formula	system	method	remark	passivation reaction energy (negative if exothermic) exchanging atoms with H2 molecules and F2 molecules (Fermi level at mid-gap of amorphous InGaZnO4) [eV]	passivation reaction energy (negative if exothermic) from HF (Fermi level at mid-gap of amorphous InGaZnO4) [eV]
V_O + H + F complex near the a-SiO$_2$/a-InGaZnO$_4$ interface	depth in a-InGaZnO$_4$ = 1.2 Å, relative to interface 2	HSE06 hybrid DFT	one site in one model; includes a wider rearrangement of the stack; a lower structure may be missing; not checked against measurements	-5.25	-2.34